Calculated properties

When a surface Au atom (bonded to 9 Au, and to Si of the adsorbate; 0.2 Å above the adsorbate-free surface's top heavy atom) beside the adsorbed product of the step SiMe3(NMe2) → SiMe3* + NMe2* on clean Au(111) surface (coverage 0.86 per nm²) is calculated with RPBE ΔSCF on r2SCAN+rVV10 geometries (remark: its lab check passed, but had no case like this; the real surface's full reconstruction is left out; the product may have lower forms), the Au 4f7/2 core-level binding energy relative to E<sub>F</sub> (calibrated against one experimental peak) is 84.18 eV and the Au 4f7/2 BE shift from the substrate signal is 0.24 eV.